Crystal & Symmetry & Case & Method & Result \\
\hline
Bi$_{4}$Sr$_{8}$OF$_{2}$ & I4/mmm & $\mathrm{Sn_{Bi}}$ (14-fold site), on 1 of 8 sublattice sites & PBEsol & ΔE$_{sub}$ 1.3 eV \\
TiNbPdZn intermetallic & P4mm & neutral $\mathrm{Ti_{Pd}}$, 32-atom simulation cell & r2SCAN & average outward displacement of the defect's nearest neighbors 0.024 Å; largest host-atom relaxation distance 0.143 Å \\
In4GaAl3P8 & Cm & - & r2SCAN & computed largest spacing between adjacent energy levels near the Fermi level 1.649 eV; computed HOMO-LUMO energy gap ΔE$_{HL}$ 1.649 eV \\
NiCu$_{3}$Te$_{2}$Se$_{2}$ & Cmm2 & - & MACE-MPA-0 (machine-learned potential) & E$_{f}$ -0.1 eV per atom \\